Computed values

DFT-r2SCAN predicts that Mg3ZnGa in C2/m has a Zn–Zn nearest-neighbor distance of 2.46 Å, a Ga–Ga nearest-neighbor distance of 2.56 Å, a first-neighbor distance r(Mg–Zn) of 2.71 Å and a first-neighbor distance r(Mg–Ga) of 2.72 Å. DFT-r2SCAN predicts that ErFe2Si2 in I4/mmm has a Si–Si nearest-neighbor distance of 2.36 Å, a first-neighbor distance r(Fe–Si) of 2.39 Å and a first-neighbor distance r(Er–Si) of 2.95 Å. DFT-r2SCAN gives orthorhombic BiLa2AsO6 in Cmc21 a first-neighbor distance r(As–O) of 1.79 Å, a first-neighbor distance r(Bi–O) of 2.12 Å and a first-neighbor distance r(La–O) of 2.39 Å. r2SCAN+rVV10 gives trigonal CrRbTe2 in P-3m1 a first-neighbor distance r(Cr–Te) of 2.79 Å and a first-neighbor distance r(Rb–Te) of 3.60 Å. DFT-r2SCAN predicts that monoclinic Am2Ca3Sb3O14 in C2/m has a first-neighbor distance r(Sb–O) of 1.95 Å, a first-neighbor distance r(Am–O) of 2.23 Å and a first-neighbor distance r(Ca–O) of 2.25 Å. r2SCAN+U predicts that monoclinic V3O4F2 in C2/m has a first-neighbor distance r(V–O) of 1.74 Å and a first-neighbor distance r(V–F) of 2.00 Å. DFT-r2SCAN predicts that monoclinic Np2CeLi3S6 in C2/m has a first-neighbor distance r(Li–S) of 2.73 Å, a first-neighbor distance r(Np–S) of 2.81 Å and a first-neighbor distance r(Ce–S) of 2.84 Å. DFT-r2SCAN predicts that orthorhombic NiTi2B2 in Cmmm has a B–B nearest-neighbor distance of 1.77 Å, a first-neighbor distance r(Ni–B) of 2.20 Å and a first-neighbor distance r(Ti–B) of 2.33 Å.